Calculated properties

Crystal  Symmetry  System  Method  Result  experimental value
SnGe3Si2N8  Pm  C substituting for N (site 1 of 8), 6.25% C  r²SCAN  lattice constant a 7.972 Å; length of lattice vector b 3.069 Å; cell parameter along the c axis 8.145 Å; average bond length at the dopant site (3 nearest neighbors) 1.939 Å; atomic volume change ΔΩ/Ω$_0$ 1.095 %  -
Sr2CuTeO6  I4/m  N substituting for O (5-fold site), 8.33% N  GGA-PBEsol  lattice constant a 5.415 Å; cell parameter along the c axis 8.543 Å; ⟨d$_{NN}$⟩ at the dopant site 1.975 Å; atomic volume change ΔΩ/Ω$_0$ 0.065 %  -
HfGa2-type TiAl$_2$  -  Fe-for-Al substitution (FeAl) (next to 6 Al and 6 Ti), 1-in-16 replacement  LDA  lattice constant a 3.869 Å; cell parameter along the c axis 23.88 Å; average bond length at the dopant site (12 nearest neighbors) 2.711 Å; atomic volume change ΔΩ/Ω$_0$ -1.859 %  -
rhombohedral Al$_4$C$_3$  -  -  GGA-PBE  lattice constant a 3.354 Å; cell parameter along the c axis 25.13 Å; mass per unit volume 2.928 g cm⁻³; average nearest-neighbour interatomic distance 1.975 Å; minimum nearest-neighbour distance 1.928 Å  a = 3.33, c = 24.94 Å (D71), density = 2.95 g/cm³ (hexagonal, 298 K)